r2SCAN gives a titanium atom occupying a zirconium lattice site ($\mathrm{Ti_{Zr}}$) in cubic barium zirconate (Pm$\bar{3}$m) (1 in 8) a unit-cell parameter a of 4.181 Å, an average nearest-neighbor distance at the 6-coordinate dopant site of 2.020 Å and a change in cell volume per atom of -1.773 %. r2SCAN+SOC gives tetragonal Ga$_4$YLa$_3$ (P4/mmm) a density of states within about 0.4 eV of the Fermi energy of 0.545 states/eV per atom.